Calculated properties

We ran r2SCAN meta-GGA on Ti6Mn5Co (space group Immm) and found that its mean Co spin magnetic moment including the spin polarization it induces is 0.86 Bohr magnetons. We ran r2SCAN meta-GGA on Nb3IrPt2 (space group P4/mmm) and found that its principal EFG component Vzz at the Ir site is 1.78 ×10²¹ V/m², its quadrupole asymmetry parameter for iridium is 0.00, its magnitude of CQ(Ir) is 35.2 MHz, its highest pure quadrupole resonance frequency of iridium is 17.6 MHz, its principal EFG component Vzz at the Pt site is -11.0 ×10²¹ V/m² and its quadrupole asymmetry parameter for platinum is 0.00. We ran r2SCAN meta-GGA on MnNiPdPt (space group Pmmm) and found that its principal EFG component Vzz at the Pt site is 4.72 ×10²¹ V/m² and its quadrupole asymmetry parameter for platinum is 0.40. We ran HSE06 + SOC on holes in half-Heusler TiPtSn and found that its Seebeck coefficient at 900 K and a carrier concentration of 1e+18 cm⁻³ is 692 μV K⁻¹, its Seebeck coefficient at 900 K and a carrier concentration of 1e+19 cm⁻³ is 570 μV K⁻¹, its Seebeck coefficient at 900 K and a carrier concentration of 1e+20 cm⁻³ is 374 μV K⁻¹ and its Seebeck coefficient at 900 K and a carrier concentration of 1e+21 cm⁻³ is 190 μV K⁻¹. When WCrRuPt (space group Pmmm) is calculated with r2SCAN meta-GGA, the principal EFG component Vzz at the W site is -2.78 ×10²¹ V/m². We ran r2SCAN meta-GGA on Sr6MgCu (space group Amm2) and found that its magnitude of CQ(Cu) is 11.5 MHz and its highest pure quadrupole resonance frequency of copper is 5.75 MHz. When the 193Ir Mössbauer spectrum of Sr2IrZn2 (space group C2/m) is calculated with r2SCAN meta-GGA, the Mössbauer quadrupole splitting of iridium is -1.73 mm/s, the principal EFG component Vzz at the Ir site is -10.5 ×10²¹ V/m² and the quadrupole asymmetry parameter for iridium is 0.66. When Mn on Ca's site in SrCa2P2 (space group P-3m1) (in the growth that favours it most) is calculated with r2SCAN+rVV10 with HSE06 band edges, the formation energy (EF = Eg/2) is 0.68 eV. We ran r2SCAN + SOC on Ni2Rh4Sn2B (space group I4/mmm) and found that its magnetocrystalline anisotropy energy per unit volume is -0.27 MJ/m³ and its magnetocrystalline anisotropy energy is -0.10 meV per magnetic atom. We ran r2SCAN+rVV10 on SbP5 (space group Cm) and found that its u_rms(Sb) along a at 298 K is 0.123 angstrom, its root-mean-square displacement of antimony atoms along b at 298 K is 0.107 angstrom, its root-mean-square displacement of antimony along the c axis at 298 K is 0.148 angstrom, its u_rms(P) along a at 298 K is 0.116 angstrom, its root-mean-square displacement of phosphorus atoms along b at 298 K is 0.097 angstrom and its root-mean-square displacement of phosphorus along the c axis at 298 K is 0.145 angstrom. We ran HSE06 hybrid DFT on W on Sb's site in Ba2ScSbO6 (space group Fm-3m) and found that its trap level Et − Ev (-2/-3) is 5.33 eV and its trap depth Ec − Et (-2/-3) is 0.02 eV. We ran r2SCAN meta-GGA on Rb3LiOsO4 (space group C2/c) and found that its magnitude of CQ(Os) is 581 MHz and its highest pure quadrupole resonance frequency of osmium is 295 MHz.